DFT results

Rb2NiPu3O12 [P-1]
functional: r²SCAN+U
net moment: 0.33 μB per atom

ordered Rb0.5K0.5O3 [C2/m]
functional: DFT (r2SCAN)
net moment: 0.00 μB per atom